Formula, Symmetry, Theory, Result
Nb4ZnSi, P4/mcc, DFT (r2SCAN), "relative spread of the superconducting gap over the Fermi surface (r2SCAN, with any SOC correction) 65 %; clean-limit λ_L (r2SCAN, SOC-corrected where applicable) 70 nm; ξ_0 (clean limit, r2SCAN + any SOC correction) 151 nm; λ⟨ω²⟩ (r2SCAN, with any SOC correction) 204 meV²; ω_log (r2SCAN, with any SOC correction) 16.8 meV; thermodynamic critical field H_c at 0 K 24 mT"
NbO, "Pm-3m, no. 221", DFT (r2SCAN), "relative spread of the superconducting gap over the Fermi surface (r2SCAN, with any SOC correction) 103 %; clean-limit λ_L (r2SCAN, SOC-corrected where applicable) 45 nm; ξ_0 (clean limit, r2SCAN + any SOC correction) 242 nm; λ⟨ω²⟩ (r2SCAN, with any SOC correction) 476 meV²; electron-phonon-coupling-weighted log-average phonon energy 24.8 meV"
T1-Mo5Si3, -, DFT (r2SCAN), "relative spread of the superconducting gap over the Fermi surface (r2SCAN, with any SOC correction) 40 %; clean-limit λ_L (r2SCAN, SOC-corrected where applicable) 70 nm; ξ_0 (clean limit, r2SCAN + any SOC correction) 259 nm; λ⟨ω²⟩ (r2SCAN, with any SOC correction) 299 meV²; electron-phonon-coupling-weighted log-average phonon energy 22.0 meV"
In2Ti5N3, "R-3m, no. 166", DFT (r2SCAN), "relative spread of the superconducting gap over the Fermi surface (r2SCAN, with any SOC correction) 110 %; clean-limit λ_L (r2SCAN, SOC-corrected where applicable) 85 nm; ξ_0 (clean limit, r2SCAN + any SOC correction) 81 nm; λ⟨ω²⟩ (r2SCAN, with any SOC correction) 825 meV²; ω_log (r2SCAN, with any SOC correction) 31.5 meV; depairing current density J_d of the defect-free crystal 17.3 MA/cm²"
Zr3ZnN, "Cmcm, no. 63", DFT (r2SCAN), "relative spread of the superconducting gap over the Fermi surface (r2SCAN, with any SOC correction) 62 %; clean-limit λ_L (r2SCAN, SOC-corrected where applicable) 74 nm; ξ_0 (clean limit, r2SCAN + any SOC correction) 190 nm; λ⟨ω²⟩ (r2SCAN, with any SOC correction) 254 meV²; ω_log (r2SCAN, with any SOC correction) 16.9 meV; thermodynamic critical field H_c at 0 K 18 mT"
La2InGa2, "Cmmm, no. 65", DFT (r2SCAN), "relative spread of the superconducting gap over the Fermi surface (r2SCAN, with any SOC correction) 43 %; clean-limit λ_L (r2SCAN, SOC-corrected where applicable) 82 nm; ξ_0 (clean limit, r2SCAN + any SOC correction) 332 nm; λ⟨ω²⟩ 70.5 meV²; ω_log (r2SCAN, with any SOC correction) 9.3 meV"
La4Rh3Si, "Pmm2, no. 25", DFT (r2SCAN), "relative spread of the superconducting gap over the Fermi surface (r2SCAN, with any SOC correction) 38 %; clean-limit λ_L (r2SCAN, SOC-corrected where applicable) 89 nm; ξ_0 (clean limit, r2SCAN + any SOC correction) 215 nm; λ⟨ω²⟩ (r2SCAN, with any SOC correction) 83 meV²; ω_log (r2SCAN, with any SOC correction) 6.9 meV"
PrNiZn4, "P-6m2, no. 187", DFT (r2SCAN), "relative spread of the superconducting gap over the Fermi surface (r2SCAN, with any SOC correction) 59 %; clean-limit λ_L (r2SCAN, SOC-corrected where applicable) 52 nm; ξ_0 (clean limit, r2SCAN + any SOC correction) 346 nm; λ⟨ω²⟩ (r2SCAN, with any SOC correction) 102 meV²; electron-phonon-coupling-weighted log-average phonon energy 12.1 meV"
TiNb2C2, C2/c, DFT (r2SCAN), "relative spread of the superconducting gap over the Fermi surface (r2SCAN, with any SOC correction) 51 %; clean-limit λ_L (r2SCAN, SOC-corrected where applicable) 70 nm; ξ_0 (clean limit, r2SCAN + any SOC correction) 46 nm; λ⟨ω²⟩ (r2SCAN, with any SOC correction) 788 meV²; ω_log (r2SCAN, with any SOC correction) 19.6 meV"
MgRhIn4, "I4/mcm, no. 140", DFT (r2SCAN), "relative spread of the superconducting gap over the Fermi surface (r2SCAN, with any SOC correction) 66 %; London magnetic penetration depth of the defect-free crystal 58 nm; ξ_0 (clean limit, r2SCAN + any SOC correction) 293 nm; λ⟨ω²⟩ (r2SCAN, with any SOC correction) 81 meV²; ω_log (r2SCAN, with any SOC correction) 8.8 meV"
Sc3Si5, "P-62m, no. 189", DFT (r2SCAN), "relative spread of the superconducting gap over the Fermi surface (r2SCAN, with any SOC correction) 55 %; clean-limit λ_L (r2SCAN, SOC-corrected where applicable) 70 nm; ξ_0 (clean limit, r2SCAN + any SOC correction) 189 nm; λ⟨ω²⟩ (r2SCAN, with any SOC correction) 398 meV²; ω_log (r2SCAN, with any SOC correction) 23.9 meV"
ScZr6N8, "Fm-3m, no. 225", DFT (r2SCAN), "relative spread of the superconducting gap over the Fermi surface (r2SCAN, with any SOC correction) 19 %; clean-limit λ_L (r2SCAN, SOC-corrected where applicable) 44 nm; ξ_0 (clean limit, r2SCAN + any SOC correction) 478 nm; λ⟨ω²⟩ (r2SCAN, with any SOC correction) 975 meV²; ω_log (r2SCAN, with any SOC correction) 36.7 meV"
MoRu3, "P63/mmc, no. 194", DFT (r2SCAN), "relative spread of the superconducting gap over the Fermi surface (r2SCAN, with any SOC correction) 44 %; clean-limit λ_L (r2SCAN, SOC-corrected where applicable) 43 nm; ξ_0 (clean limit, r2SCAN + any SOC correction) 42 nm; λ⟨ω²⟩ 349 meV²; ω_log (r2SCAN, with any SOC correction) 20.3 meV"
A15 Mo3Ge, -, DFT (r2SCAN), "relative spread of the superconducting gap over the Fermi surface (r2SCAN, with any SOC correction) 36 %; clean-limit λ_L (r2SCAN, SOC-corrected where applicable) 41 nm; ξ_0 (clean limit, r2SCAN + any SOC correction) 414 nm; λ⟨ω²⟩ (r2SCAN, with any SOC correction) 279 meV²; ω_log (r2SCAN, with any SOC correction) 22.7 meV; thermodynamic critical field H_c at 0 K 15 mT"
In4Se3S2, C2/m, DFT (r2SCAN), "relative spread of the superconducting gap over the Fermi surface (r2SCAN, with any SOC correction) 46 %; clean-limit λ_L (r2SCAN, SOC-corrected where applicable) 65 nm; ξ_0 (clean limit, r2SCAN + any SOC correction) 676 nm; λ⟨ω²⟩ (r2SCAN, with any SOC correction) 121 meV²; ω_log (r2SCAN, with any SOC correction) 12.3 meV"
Ti4CuO2, "Cmcm, no. 63", DFT (r2SCAN), "relative spread of the superconducting gap over the Fermi surface (r2SCAN, with any SOC correction) 57 %; clean-limit λ_L (r2SCAN, SOC-corrected where applicable) 82 nm; ξ_0 (clean limit, r2SCAN + any SOC correction) 66 nm; λ⟨ω²⟩ (r2SCAN, with any SOC correction) 494 meV²; electron-phonon-coupling-weighted log-average phonon energy 20.4 meV"
ZrTiN2, P4/mmm, DFT (r2SCAN), "relative spread of the superconducting gap over the Fermi surface (r2SCAN, with any SOC correction) 47 %; clean-limit λ_L (r2SCAN, SOC-corrected where applicable) 37 nm; ξ_0 (clean limit, r2SCAN + any SOC correction) 28 nm; λ⟨ω²⟩ (r2SCAN, with any SOC correction) 1108 meV²; ω_log (r2SCAN, with any SOC correction) 23.3 meV"
ScPdGe, "P-62m, no. 189", DFT (r2SCAN), "relative spread of the superconducting gap over the Fermi surface (r2SCAN, with any SOC correction) 31 %; clean-limit λ_L (r2SCAN, SOC-corrected where applicable) 67 nm; ξ_0 (clean limit, r2SCAN + any SOC correction) 121 nm; λ⟨ω²⟩ (r2SCAN, with any SOC correction) 167 meV²; ω_log (r2SCAN, with any SOC correction) 13.1 meV"
perovskite LaPdO3, -, DFT (r2SCAN), "relative spread of the superconducting gap over the Fermi surface (r2SCAN, with any SOC correction) 55 %; clean-limit λ_L (r2SCAN, SOC-corrected where applicable) 83 nm; ξ_0 (clean limit, r2SCAN + any SOC correction) 30 nm; λ⟨ω²⟩ 769 meV²; ω_log (r2SCAN, with any SOC correction) 14.7 meV"
Pd2CuSi4, "R-3m, no. 166", DFT (r2SCAN), "relative spread of the superconducting gap over the Fermi surface (r2SCAN, with any SOC correction) 55 %; clean-limit λ_L (r2SCAN, SOC-corrected where applicable) 43 nm; ξ_0 (clean limit, r2SCAN + any SOC correction) 89 nm; λ⟨ω²⟩ (r2SCAN, with any SOC correction) 300 meV²; ω_log (r2SCAN, with any SOC correction) 11.7 meV"
Nb3GaC, "Cmcm, no. 63", DFT (r2SCAN), "relative spread of the superconducting gap over the Fermi surface (r2SCAN, with any SOC correction) 62 %; clean-limit λ_L (r2SCAN, SOC-corrected where applicable) 73 nm; ξ_0 (clean limit, r2SCAN + any SOC correction) 194 nm; λ⟨ω²⟩ (r2SCAN, with any SOC correction) 440 meV²; ω_log (r2SCAN, with any SOC correction) 20.7 meV"
DyMoC2, "Pnma, no. 62", DFT (r2SCAN), "relative spread of the superconducting gap over the Fermi surface (r2SCAN, with any SOC correction) 33 %; clean-limit λ_L (r2SCAN, SOC-corrected where applicable) 75 nm; ξ_0 (clean limit, r2SCAN + any SOC correction) 133 nm; λ⟨ω²⟩ (r2SCAN, with any SOC correction) 1094 meV²; ω_log (r2SCAN, with any SOC correction) 33.5 meV"
ordered Sc1.5Al0.5N, "P63/mmc, no. 194", DFT (r2SCAN), "relative spread of the superconducting gap over the Fermi surface (r2SCAN, with any SOC correction) 233 %; clean-limit λ_L (r2SCAN, SOC-corrected where applicable) 61 nm; ξ_0 (clean limit, r2SCAN + any SOC correction) 433 nm; λ⟨ω²⟩ (r2SCAN, with any SOC correction) 396 meV²; electron-phonon-coupling-weighted log-average phonon energy 19.1 meV"
LiSc3S4, "Cmmm, no. 65", DFT (r2SCAN), "relative spread of the superconducting gap over the Fermi surface (r2SCAN, with any SOC correction) 173 %; clean-limit λ_L (r2SCAN, SOC-corrected where applicable) 54 nm; ξ_0 (clean limit, r2SCAN + any SOC correction) 1229 nm; λ⟨ω²⟩ (r2SCAN, with any SOC correction) 245 meV²; ω_log (r2SCAN, with any SOC correction) 21.7 meV; thermodynamic critical field H_c at 0 K 4 mT"